Within r2SCAN+D3(BJ)-ATM, the (100) surface of BaRu2O6 in Pbam (6.0 Å film) is found to have a surface energy γ of 1.0 J/m2.
Within HISS, a two-dimensional crystal of MnC2O6 in R-3, no. 148 (2 layers) is found to have an average electron effective mass of 6.44 m_0.
The (110) surface of BaTiV$_{2}$O$_{8}$ in C2/m (14.1 Å thick layer) was studied in DFT-LDA (remark: doubtful: it includes the strain energy of another functional's geometry), where its surface energy γ equals 1.6 J/m2.
A neutral Cl vacancy in CsZnInCl6 in P312 (27-atom cell) was studied in GGA-PBEsol, where its total magnetization of the cell equals 1 μ_B and its highest spin moment of any atom equals 0.286 μ_B.
The (110) surface of Sc$_{4}$ZrRu$_{5}$ in P4/mmm (6.8 Å thick layer) was studied in r2SCAN meta-GGA, where its mean nearest-neighbor separation equals 2.720 Å, its vertical distance between the film's topmost and bottommost nuclei equals 4.543 Å and its shortest interatomic contact equals 2.693 Å.
Within HSE06 hybrid DFT, the (010) surface of AuAgSn$_{2}$ in P2$_{1}$/m (6.5 Å thick layer) is found to have a calculated VBM–CBM gap of 0.0 eV.
A Zn dopant on a Ta site in NiTa$_{2}$O$_{6}$ in P4$_{2}$/mnm (substitution level 1/8) was studied in GAM (remark: doubtful: it includes the strain energy of another functional's geometry), where its ΔE$_{sub}$ equals 8.1 eV.
monoclinic Pb3SnTeSSe2 in C2/m was studied in r2SCAN meta-GGA, where its average electron effective mass equals 0.15 m_0.